Computed values

ωB97X-D3(BJ) gives gaseous IrCp(CO)(OH2)⁺ (doublet, cation of: aqua(carbonyl)(cyclopentadienyl)iridium) a Hirshfeld spin population on the carbonyl ligand of 0.10 and a Hirshfeld spin population on the aqua ligand of 0.04. ωB97X-D3(BJ) predicts that gaseous Co(C2Me2)(CO)(NO)⁺ (doublet, cation of: (2-butyne)(carbonyl)(nitrosyl)cobalt) has a Hirshfeld spin population on the carbonyl ligand of 0.00 and a Hirshfeld spin population on the nitrosyl ligand of -0.91. ωB97X-D3(BJ) predicts that gaseous RhCp(CO)(py)⁺ (doublet, cation of: carbonyl(cyclopentadienyl)(pyridine)rhodium) has a Hirshfeld spin population on the carbonyl ligand of 0.06 and a Hirshfeld spin population on the pyridine ligand of 0.04. ωB97X-D3(BJ) gives gaseous IrCp(CO)(PF3)⁻ (doublet, anion of: carbonyl(cyclopentadienyl)(trifluorophosphine)iridium) a Hirshfeld spin population on the carbonyl ligand of 0.19 and a Hirshfeld spin population on the trifluorophosphine ligand of 0.14. ωB97X-D3(BJ) predicts that gaseous RhCp(CO)(py)⁻ (doublet, anion of: carbonyl(cyclopentadienyl)(pyridine)rhodium) has a Hirshfeld spin population on the carbonyl ligand of 0.00 and a Hirshfeld spin population on the pyridine ligand of 0.98. ωB97X-D3(BJ) gives gaseous TiCl4(CO)⁻ (doublet, anion of: carbonyltetrachlorotitanium) a Hirshfeld spin population on the carbonyl ligand of 0.02. ωB97X-D3(BJ) predicts that gaseous RhCp(CO)(PMe3)⁻ (doublet, anion of: carbonyl(cyclopentadienyl)(trimethylphosphine)rhodium) (remark: the ion is at best metastable) has a Hirshfeld spin population on the carbonyl ligand of 0.20 and a Hirshfeld spin population on the trimethylphosphine ligand of 0.10. ωB97X-D3(BJ) gives gaseous Mo(EtCp)(CO)(NO)⁻ (doublet, anion of: carbonyl(ethylcyclopentadienyl)(nitrosyl)molybdenum) a Hirshfeld spin population on the carbonyl ligand of 0.02 and a Hirshfeld spin population on the nitrosyl ligand of -0.10.